Calculations on GaAl4Sb5 [#82] with r2SCAN+D3(BJ) (remark: doubtful: it includes the strain energy of another functional's geometry) yield an energy of formation of -0.2 eV/atom.

With PBE, we obtain for TiW5N6 [C2/m] an energy of formation of -0.4 eV/atom.

Calculations on MnSb2FeO6 [#15] with PBE+U yield an energy of formation of -1.7 eV/atom.

Calculations on SnGe5N8 [#216] with PET-MAD-S 1.6 (machine-learned potential) yield an energy of formation of 0.0 eV/atom.

Calculations on cubic BP with PBEsol yield an energy of formation of -0.4 eV/atom. Experiment gives it a formation enthalpy of -29 kcal/mol (cubic, 295 K, from violet phosphorus).

With MACE-MPA-0 (machine-learned potential), we obtain for Pb2FeSe2Te [#156] an energy of formation of -0.2 eV/atom.

With optB86b-vdW, we obtain for W2S3Te [#31] (remark: doubtful: it includes the strain energy of another functional's geometry) an energy of formation of -0.7 eV/atom.

With SevenNet-0+D3(BJ) (machine-learned potential), we obtain for HgCd2S2Se [#44] an energy of formation of -0.5 eV/atom.

Calculations on CrPtS4 [#10] with rev-vdW-DF2 yield an energy of formation of -0.5 eV/atom.

With PET-OMat-S (machine-learned potential), we obtain for Na6STeCl2 [#5] an energy of formation of -1.3 eV/atom.

Calculations on TiSiC2 [#156] with PBE yield an energy of formation of -0.2 eV/atom.

Calculations on Pb2HfTiO6 [#25] with LAK (remark: doubtful: it includes the strain energy of another functional's geometry) yield an energy of formation of -2.8 eV/atom.

With MACE-MPA-0 (machine-learned potential), we obtain for InGa3As4 [#160] an energy of formation of -0.3 eV/atom.

With BLYP, we obtain for Ru4HfTiSi4 [#123] an energy of formation of -0.5 eV/atom.

Calculations on WAs [#109] with r2SCAN yield an energy of formation of 0.1 eV/atom.

Calculations on α-PbSnF4 with LDA yield an energy of formation of -2.6 eV/atom.

With PBE, we obtain for Sn2GeSi [#160] an energy of formation of 0.1 eV/atom.

With SCAN, we obtain for Ti2PdZn [#123] (remark: doubtful: it includes the strain energy of another functional's geometry) an energy of formation of -0.4 eV/atom.

Calculations on Sb2BP2As [#8] with LDA yield an energy of formation of 0.2 eV/atom.

Calculations on GaAlBAs3 [#156] with PET-MAD-S 1.6 (machine-learned potential) yield an energy of formation of -0.2 eV/atom.

With PET-OMat-S (machine-learned potential), we obtain for Cd2NbC2 [#44] an energy of formation of 0.8 eV/atom.

Calculations on PdCo3GeSi3 [#146] with PBEsol yield an energy of formation of -0.5 eV/atom.

Calculations on GeSb2Se2Te2 [R3m] with rVV10 yield an energy of formation of -0.2 eV/atom.

With r2SCAN, we obtain for FePd [#166] an energy of formation of 0.0 eV/atom.